HSE06 hybrid DFT run on In2AlGaNSb3 in Pmm2 finished: theoretical band gap = 0.00 eV
HSE06 hybrid DFT run on LiZnBO3 in P-1 finished: theoretical band gap = 5.67 eV
SCAN+rVV10 run on Ta3Ru in Immm finished: theoretical band gap = 0.00 eV
vdW-DF3-opt1 run on barium zincate in Cmcm finished: theoretical band gap = 2.21 eV
MS2 run on RuAl5 in P2/m finished: theoretical band gap = 0.00 eV
DFT-LDA run on SrYAgSe3 in Cmcm, with the lattice vectors of SrLaAgSe3 finished: theoretical band gap = 1.35 eV
PBE0 run on In2AlGa3As6 in P1 finished: theoretical band gap = 1.78 eV
r2SCAN meta-GGA run on antifluorite lithium sulfide finished: theoretical band gap = 3.85 eV
HSE06 hybrid DFT run on scheelite-type barium tungstate, (001)-plane biaxial strain: +3% finished: theoretical band gap = 6.30 eV
HSE06 hybrid DFT run on Ag2HgSnS4 in I-42m, ε_[001] = +1%, uniaxial finished: theoretical band gap = 1.02 eV; vs experiment: unstrained Ag2HgSnS4 (orthorhombic): band gap = 1.45 eV (77 K)
LDA (VWN) run on ZrSnSe4 in P2/m finished: theoretical band gap = 0.00 eV
HSE06 hybrid DFT run on CaY2Au3 in P4/mmm finished: theoretical band gap = 0.00 eV
HSE06 hybrid DFT run on weberite-type La3TaO7 in Cmcm, ε_[100] = +0.5%, uniaxial finished: theoretical band gap = 5.03 eV; vs experiment: unstrained La3TaO7 (orthorhombic weberite, Cmcm): band gap = 4.6 eV
HISS run on CuNiSi4 in R-3m finished: theoretical band gap = 0.00 eV
OFR2 run on Mg2SO in Cmmm, [010]–[100] shear strain: +1.8% finished: theoretical band gap = 2.39 eV
SOGGA11-X run on ordered AlP0.5Sb0.5 in R3m, 3 GPa finished: theoretical band gap = 2.65 eV
HSE06 hybrid DFT run on LaYAl2In2 in P-3m1, with the lattice vectors of LaYZn2In2 finished: theoretical band gap = 0.00 eV
DFT-LDA run on MoZn3 in P4/mmm, with the lattice vectors of TaZn3 finished: theoretical band gap = 0.00 eV
rev-vdW-DF2 run on Sc2TiCu3 in Cmmm, with the lattice vectors of Sc2TiPd3 finished: theoretical band gap = 0.00 eV
DD-r2SCANH run on wurtzite magnesium selenide, (11-20)-plane biaxial strain: +2.4% finished: theoretical band gap = 4.26 eV; vs experiment: unstrained MgSe (zincblende, F-43m): band gap = 4.0 eV
r2SCAN meta-GGA run on Bi2In2S in R-3m finished: theoretical band gap = 0.00 eV
DFT (PBEsol) run on BiTlF6 in R-3, (10-10)-plane biaxial strain: +2.4% finished: theoretical band gap = 2.13 eV
r2SCAN meta-GGA run on InAlN2 in R3m, +0.8% biaxial strain in the (10-10) plane finished: theoretical band gap = 1.15 eV; vs experiment: Al0.5In0.5N (alloy, wurtzite, P63mc): optical gap = 2.56 eV (film, sputtered on sapphire, degenerate n-type 10^20-10^21 cm-3, Burstein-Moss shifted)
HSE06 hybrid DFT run on FeRh4Ge3 in P4/mmm finished: theoretical band gap = 0.00 eV